Simulation summary

LAK on r2SCAN geometries run on a-InGaZnO4 (low density, 5.53 g/cc), Zn atom (bonded to 4 O; 3.97 Å from the defect) at interstitial H (charge -1; as a hydroxyl; nearest metals Ga at 2.3 Å, Zn at 2.4 Å, Zn at 2.7 Å, Ga at 2.8 Å and In at 2.9 Å) (remark: such values missed their lab check; a learned potential made the glass; metals trap two of the electrons, and in HSE06 such forms are almost never as stable as charge +1) finished: ⁶⁷Zn NQCC (C_Q) = 18.4 MHz